When a freestanding HfO2 membrane with (100) faces and 8 cation layers, derived from the tetragonal P42/nmc polymorph (each surface loses 3 O per 37 Å² cell and gains 2 F per O lost, hkl referred to a 3.6 × 3.6 × 5.2 Å cell) is calculated with r²SCAN+rVV10 (remark: not checked against measurements; it may have no barrier to the lower form; only metastable; the k-mesh can miss a band edge), the surface ionization potential on the side where the vacuum level lies higher is 9.98 eV, the depth of the valence band maximum below the lower of the two surface vacuum levels is 9.80 eV, the electron affinity Eea of the termination with the higher vacuum energy is 5.06 eV, the EA (lower-vacuum-level face) is 4.88 eV and the calculated electronic band gap (counting any surface states) is 4.9 eV.
When an AbbA BaC-stacked antiparallel heterobilayer of SnSe2 on GaSe (anion positions in capital letters, lowest plane first, strained to remove the lattice mismatch) is calculated with optB86b-vdW (remark: not checked against measurements), the electrostatic potential jump from the vacuum below to the vacuum above is -95.6 mV, the interlayer shear mode of rigid layers is 13.5 cm-1 and the out-of-plane rigid-layer mode frequency is 26.0 cm-1.
When Al on Si's site next to a vacancy of Si in diamond cubic Si (space group Fd-3m) (net spin 1 μB at charge 0 and 2 μB at charge -1) is calculated with r²SCAN (remark: the spin is unsure; such energies were too low in their lab check), the classical (Franck-Condon) emission energy for radiative electron capture at charge 0 is 0.45 eV, the vertical absorption energy for exciting an electron from the defect at charge -1 to the conduction band is 0.49 eV, the classical (Franck-Condon) emission energy for radiative hole capture at charge -1 is 0.28 eV and the optical ionization energy (vertical) for hole detrapping from charge 0 is 0.32 eV.
We ran HSE06 ΔSCF on r²SCAN+rVV10 geometries on a surface O atom (bonded to Si, and to Hf of the adsorbate; 0.4 Å below the adsorbate-free surface's top heavy atom) beside the adsorbed product of the step Hf-O-H* + ZrCl4 → Hf-O-ZrCl3* + HCl (earlier: HfCl4 binds at O-H and loses Cl as HCl, then H2O replaces the grafted group's Cl with OH, releasing HCl (three times)) on α-cristobalite SiO2(101) with 4.9 single silanols per nm² (coverage 0.61 per nm²) (remark: its lab check passed, but had no case like this; the product may have lower forms) and found that its O 1s XPS binding energy referred to the vacuum level of the surface before adsorption and calibrated to a single measured peak is 537.37 eV and its O 1s BE shift from the substrate signal is -0.58 eV.
When the reaction Si-Si + HF → Si-F + H-Si of one molecule with one Si-Si bond in a-SiO_x with x = 1.5 (simulation cell: Si44O66) (one site selected for a low-lying transition state, d(Si–Si) = 2.42 Å, attacked Si with 2 O and 2 Si neighbors, leaving Si with 2 O and 2 Si, ∠ at the latter = 101°, 105° and 125° from this bond) is calculated with rev-vdW-DF2 on r²SCAN+rVV10 geometries (remark: the same calculation in r2SCAN+rVV10 missed its lab check on reaction energies; the glass is a bond-switching model), the reaction energy ΔE referenced to the isolated molecule and the bare glass, negative if favorable is -1.59 eV.
We ran r²SCAN on an O atom (bonded to 1 In and 2 Ga; 2.90 Å from the defect) at an O vacancy holding two H (charge 0; as two H on metals; the missing O was bonded to 2 Ga and 2 Zn; nearest metals Ga at 1.8 Å, Zn at 2.1 Å, Ga at 2.7 Å, Zn at 2.7 Å and Zn at 3.6 Å) in amorphous InGaZnO4 of low density (5.24 g/cm³) (remark: not checked against measurements; a learned potential made the glass; includes a lasting rearrangement of the glass; with the core hole its sign may differ) and found that its O 1s binding energy shift in the initial-state approximation, relative to the O mean in the pristine film is 0.38 eV and its ΔEB(O 1s, initial state) with respect to the same site in the defect-free cell is -0.09 eV.
We ran r²SCAN on Mn diffusion along the coincidence interface of Cu(111) with N-terminated TiN(111) (matched at 4:3 surface cells, rotated by 30°, TiN strained by -2.4% and -2.4%) (remark: this method missed its lab check; an idealized interface) and found that its relative stability of substitutional Mn (energy above the lowest-energy Mn state there) is 0.00 eV and its energy of the Mn–vacancy pair on the Cu lattice sites above the Mn ground-state configuration there is 0.16 eV.
We ran ωB97X-D3(BJ) on gaseous BHCl⁺ (singlet, cation of: chlorohydridoboron) and found that its harmonic vibrational frequency of mode 1 of 4 (ascending order) is 724 cm-1, its harmonic vibrational frequency of mode 2 of 4 (ascending order) is 724 cm-1, its harmonic vibrational frequency of mode 3 of 4 (ascending order) is 1149 cm-1 and its harmonic vibrational frequency of mode 4 of 4 (ascending order) is 2862 cm-1.
When the gas-phase reaction BMe3 + HF → BMe2F + CH4 is calculated with transition-state theory on CCSD(T)//PBE0-D3(BJ) (remark: not checked against measurements; the barrier from the reactants' complex may be much higher), the log10(k_obs/s⁻¹) under pseudo-first-order conditions, 100 Pa co-reactant, 200 °C is -6.8, the log10(k_obs/s⁻¹) under pseudo-first-order conditions, 100 Pa co-reactant, 300 °C is -5.1 and the log10(k_obs/s⁻¹) under pseudo-first-order conditions, 100 Pa co-reactant, 400 °C is -3.9.
When the reaction O-H* + MoCl5 → O-MoCl4* + HCl at a full inhibitor layer of butylphosphonic acid (bound by BuPO3H2 + OH* → PC4H10O3* + H2O; 5.6 per nm²), less one molecule per cell, on Cu2O(100) with 5.6 bridging OH per nm² (a model of copper's native oxide) (1.43 nm² cell) is calculated with HSE06-D3(BJ)//r²SCAN+rVV10 (remark: not checked against measurements; a surface atom is drawn up, over an unknown barrier; the reference layer relaxed to a lower form), the reaction energy including product desorption, relative to the separated reactants is 0.81 eV.
We ran HSE06 ΔSCF on r²SCAN+rVV10 geometries on a Hf atom (in Br3Hf; bonded to 3 Br, and to 4 N of the surface) of the adsorbed product of the step N-H* + HfBr4 → N-HfBr3* + HBr on NH2/NH-terminated β-Si3N4(0001) with 6.0 NH2 nm⁻² and 6.0 NH nm⁻² (adsorbate coverage of 0.67 per nm²) (remark: not checked against measurements; the product may have lower forms; less sure, as electrons probably drifted into a level that the hole pulls down; less sure for a transition metal in a compound) and found that its Hf 4f7/2 binding energy shift relative to Hf bonded to 4 Br in gas-phase HfBr4 is -3.62 eV.
When an O atom (bonded to 3 In and 1 Zn; 3.94 Å from the defect) at an O vacancy holding one H (charge +1; as H on metal; the missing O was bonded to 2 In and 2 Ga; nearest metals Ga at 2.1 Å, In at 2.2 Å, In at 2.2 Å, Ga at 2.4 Å and In at 3.5 Å) in amorphous InGaZnO_x (In/Ga/Zn molar ratio 3/2/1) is calculated with HSE06 on r²SCAN geometries (remark: such values missed their lab check; a learned potential made the glass), the electric quadrupole coupling constant C_Q of the O-17 nucleus is 1.37 MHz.